r2SCAN+D3(BJ)-ATM gives a 2D slab of CdI2 (R-3m, #166) (3L) a hole mass (harmonic mean over directions) of 0.713 m_e.

r2SCAN gives Bi-site Sn (SnBi) in BiY2O2 (I4/mmm, #139) (1/5 substitution) a substitution energy of 0.63 eV.

r2SCAN predicts that the (10-10) surface of CoAg (P-3m1) (7.0 Å film) has a calculated band gap of 0.00 eV.

HSE06 predicts that the (11-20) surface plane of RuCaO3 (R-3c, #167) (film thickness 11.0 Å) (remark: doubtful) has a calculated band gap of 0.76 eV. In experiments on bulk RuCaO3 (Pnma), the band gap is 0 eV (a metal, no gap).